Task: estimate the r²SCAN result for Mn2Co2PdPt5Ni6 in Fmm2.
Answer: formation enthalpy -0.3 eV per atom

Q: What does GGA-PBEsol give for TaRh6Ga in No. 123?
A: The V/N is 14 A^3/atom.

Task: estimate the r²SCAN result for Ti2NbSb in No. 123.
Answer: V/N 18 A^3/atom

Q: What does r²SCAN give for ScMn2Al4 in I4/mmm (on the lattice of ScMn2Ga4)?
A: The transverse sound velocity vt of the polycrystalline aggregate is 4.256 km s⁻¹ and the Debye temperature (elastic) is 558.9 K.

Task: estimate the r²SCAN result for Nb2AlN in No. 194 (-1.2% biaxial strain in the (10-10) plane).
Answer: V/N 14 A^3/atom

Q: What does SOGGA11 give for Mo3VS8 in No. 187 (remark: doubtful: the run may have ended in a false, metastable or unconverged electronic or spin state)?
A: The net magnetic moment μ is 0.0 μ_B/atom.

Task: estimate the CAM-B3LYP result for Pb3F4Br2 in No. 164.
Answer: computed band gap Eg 7.2 eV

Task: estimate the r2SCAN0 result for ordered MgAl1.5Ga0.5O4 in No. 166.
Answer: V/N 9 A^3/atom

Task: estimate the SevenNet-0 (machine-learned potential) result for FeCu8 in No. 139.
Answer: V/N 12 A^3/atom

Task: estimate the HSE result for MnRh2Ga4 in No. 123.
Answer: computed band gap Eg 0.0 eV

Task: estimate the HSE result for NiAgCu6 in No. 25 (+2% biaxial strain in the (010) plane).
Answer: computed band gap Eg 0.0 eV

Q: What does SG4 give for AuCd5Ga4 in No. 166 (on the lattice of AuZn5Ga4)?
A: The computed band gap Eg is 0.0 eV.

Q: What does SevenNet-0 (machine-learned potential) give for CdGa2HfO6 in P-6m2?
A: The V/N is 13 A^3/atom.

Task: estimate the TM result for Ti3Sn in No. 221.
Answer: V/N 18 A^3/atom

Task: estimate the HSE result for GaInAs2 in Pmc21.
Answer: formation enthalpy -0.4 eV per atom

Task: estimate the HSE result for AgAu2CuIn2 in P3m1.
Answer: DOS within ~0.2 eV of EF 0.194 states/eV per atom

Q: What does r2SCAN+D3(BJ) give for SbF5 (antimony pentafluoride) in No. 87?
A: The mass density is 4.546 g/cm^3, the mean nearest-neighbour distance is 1.886 Å, the a-axis length is 6.264 Å, the unit-cell parameter c is 4.035 Å and the mean distance d_avg of the 5 nearest atoms from the Sb site is 1.891 Å.

Task: estimate the r²SCAN result for BaRhO6Br in No. 149.
Answer: C13 52.32 GPa, C33 135.7 GPa, C44 36.33 GPa, polycrystalline Poisson's ratio ν (Hill average) 0.315, longitudinal wave velocity of the polycrystalline aggregate 5.508 km s⁻¹ and transverse sound velocity vt of the polycrystalline aggregate 2.865 km s⁻¹

Task: estimate the r²SCAN result for Ga2Al2N3Sb in No. 160.
Answer: formation enthalpy -0.6 eV per atom

Q: What does GGA-PBEsol give for Ba3GeO in No. 62 (+1.2% shear strain between [001] and [100]) (remark: doubtful: the gap is so narrow that the bands may be inverted)?
A: The CBM effective mass is 0.40 m_0.

Q: What does r²SCAN give for Ca2Se3 in No. 2?
A: The V/N is 27 A^3/atom.

Task: estimate the rVV10 result for CS2 in P42/mnm (at 2 GPa).
Answer: min. optical phonon freq. at Γ (imag. as negative) 78.12 cm⁻¹

Task: estimate the HSE result for CoPtCu6 in P-6m2.
Answer: net magnetic moment μ 0.2 μ_B/atom

Task: estimate the PET-OMAD-S (machine-learned potential) result for ordered SnS0.4Te0.6 in No. 166.
Answer: polycrystalline shear modulus in the Voigt-Reuss-Hill approximation 21.36 GPa, Young's modulus (Voigt–Reuss–Hill average) 56.05 GPa, C11 80.05 GPa, C12 28.79 GPa, C13 43.46 GPa and C33 56.95 GPa